Computed values

formula; case; functional; remark; internal bias voltage at zero displacement field (top minus bottom electron barrier height) [V]
a shorted capacitor of polar (Pca21) Hf0.5Zr0.5O2 (111) between Pt(111) electrodes; 6 cation planes thick, ordered alloy, fcc Pt strained to fit the film, abrupt single-domain model, polarization counted from cubic fluorite, with La in place of all the outermost cations and 1/2 O removed for each outermost cation at its top interface; RPBE on r2SCAN+rVV10 geometries; "not checked against measurements; an electrode reconstructed; such voltages were far off in lab checks, mostly with the wrong sign"; 0.84